Calculated properties

compound	space group	method	elastic Debye temperature [K]
CdHgS2	P-4m2	Stillinger-Weber (force field)	258.0